DFT results

When LiHgNpCl6 (P312) is calculated with r2SCAN+rVV10, the mean electron mass is 0.85 electron masses.

When monoclinic TbSmK<sub>2</sub>O<sub>4</sub> (P2/m, monoclinic) is calculated with r²SCAN, the mean electron mass is 0.72 electron masses.

When tetragonal SrAsSe<sub>2</sub>F (P4/nmm, tetragonal) is calculated with r2SCAN+rVV10, the mean electron mass is 0.14 electron masses.

When orthorhombic Cu<sub>2</sub>Ba<sub>5</sub>S<sub>6</sub> (Pbam, orthorhombic) is calculated with r2SCAN+rVV10, the mean electron mass is 0.48 electron masses.

We ran r2SCAN+rVV10 on triclinic C<sub>22</sub>H<sub>28</sub>N<sub>2</sub>O<sub>6</sub> (P-1, triclinic) and found that its mean electron mass is 23.00 electron masses.

When monoclinic AlCaLiN<sub>2</sub> (P2<sub>1</sub>/c, monoclinic) is calculated with r²SCAN, the mean electron mass is 0.73 electron masses.

We ran r²SCAN on Gd4GaSbS9 (Aea2) and found that its mean electron mass is 6.30 electron masses.

When triclinic C<sub>6</sub>H<sub>8</sub>Br<sub>2</sub>O<sub>2</sub>S (P-1, triclinic) is calculated with r2SCAN+rVV10, the mean electron mass is 1.10 electron masses.

We ran r²SCAN on K3Co2H9 (P63/mmc) and found that its mean electron mass is 1.70 electron masses.

When Cs2NdSmSe4 (P2/m) is calculated with r2SCAN+rVV10, the mean electron mass is 0.49 electron masses.

When Al2BiP (No. 122) is calculated with r2SCAN+rVV10, the mean electron mass is 0.35 electron masses.

When cubic Fe<sub>4</sub>PaP<sub>12</sub> (Im-3, cubic) is calculated with r²SCAN, the mean electron mass is 3.40 electron masses.